At the r2SCAN+rVV10 level, Ba₂SbBSe₅ (space group #12) shows a ΔHf of -1.23 eV per atom.
At the r2SCAN meta-GGA level, TlZnCl3 (space group Pnma) shows a ΔHf of -1.31 eV per atom.
At the r2SCAN+U level, Sr₂CrO₃ (space group #63) shows a ΔHf of -2.67 eV per atom.
According to HSE06 hybrid DFT, orthoferrite TmFeO₃ has a ΔHf of -2.79 eV per atom.